Simulation summary

FeY3 (Pnma), nonmagnetic calculation; r²SCAN; incompressibility: 56 GPa
SrMg2Ga2N4 (C2/m); HSE; theoretical minimum direct band gap: 2.83 eV
Al8Fe4Zr (I4/mmm); r²SCAN; largest local moment: 1.89 Bohr magnetons; magnetisation μ0M: 0.40 T; absolute value of the spin polarization at EF: 8 %; energy gain of the FM state over the most stable alternative spin configuration: 14 meV per magnetic atom
Mn2O8V3 (P63), double counting: following, bands: pbesol, kelvin: 600; PBEsol+DMFT at 600 K, paramagnetic; Eg (DMFT, paramagnetic): 0.0 eV; maximum persistent local magnetic moment along one axis in the paramagnetic state (DMFT): 4.79 Bohr magnetons; maximum DMFT instantaneous local moment √⟨m_z²⟩: 4.81 Bohr magnetons
Cr8Cu3NiS16 (10-11) (R3m); r²SCAN; surface energy γ: 0.8 J m-2
C7H2N2S2F3 (P-1); G0W0 with the Bethe-Salpeter equation (from r²SCAN); theoretical G0W0+BSE optical gap: 1.99 eV; lowest zero-momentum exciton energy EX (G0W0/BSE): 2.01 eV; theoretical Eb of the optical-gap exciton: 1.00 eV; binding energy of the lowest-lying singlet exciton with one-shot GW energies: 1.00 eV
HgTcTi2 (P4/mmm); r²SCAN; crystallographic density Dx: 9.85 g/cm^3; energy relative to competing phases: -3 meV atom⁻¹; E_coh: 4.39 eV per atom; density of states at the Fermi level: 0.74 per eV per atom
H5Ti4 (P-42m); r²SCAN; incompressibility: 139 GPa
La3Tl (Pm-3m), (100) surface; r²SCAN; surface energy γ: 0.8 J m-2
Al4As4CdS (R3m); r²SCAN+rVV10; magnetic moment: 0.0 μ_B/atom
O7Sr3TiV (I4mm); r²SCAN+U; formation energy per atom: -3.2 eV per atom
Ge2Li2Ni (Pbam), nonmagnetic calculation; r²SCAN; cell volume per atom: 15 Å³/atom
Cd5TeS4 (I-4m2); G0W0 from HSE06; minimum direct energy gap Eg from HSE06-based G₀W₀: 1.92 eV; G0W0 offset of the lowest direct gap above the band gap (HSE06 starting point): 0.03 eV [lab value: CdS0.8Te0.2 (alloy, wurtzite, P63mc): optical gap 2.0 eV (film, direct allowed transition, optical transmission)]
Ba2Cu2La2O11Ti2 (P4/mmm); r²SCAN+U; incompressibility: 148 GPa
B6Fe2Pr5 (0001) (R-3m); r²SCAN; surface energy γ: 0.8 J m-2
Ni9O10Zn (P-1), double counting: following, bands: r2scan, kelvin: 600; r²SCAN+DMFT at 600 K with no U on the anions, paramagnetic; paramagnetic DMFT band gap: 2.8 eV; maximum persistent local magnetic moment along one axis in the paramagnetic state (DMFT): 1.83 Bohr magnetons; maximum DMFT instantaneous local moment √⟨m_z²⟩: 1.87 Bohr magnetons
TmAu3Al7 (R-3c); r²SCAN; incompressibility: 115 GPa
yttrium orthoaluminate (Pnma); HSE; magnetic moment: 0.0 μ_B/atom
La2O (R-3m); r²SCAN; cell volume per atom: 26 Å³/atom
Co2O5Zn (C2/m); r²SCAN; magnetic moment: 0.0 μ_B/atom
Sr2Nb2O7 (Cmcm), (010) surface; r²SCAN; E_vac − E_VBM: 6.7 eV
CaN2Ta (R-3m); r²SCAN+DMFT at 600 K, paramagnetic; effective mass enhancement from dynamical mean-field theory: 1.07; equal-time local moment from DMFT: 1.497 Bohr magnetons; paramagnetic DMFT band gap: 0.0 eV
cobalt monoboride (211) (Pnma), nonmagnetic calculation; r²SCAN; surface energy γ: 2.8 J m-2
BaInPb (Pnma); r²SCAN; incompressibility: 32 GPa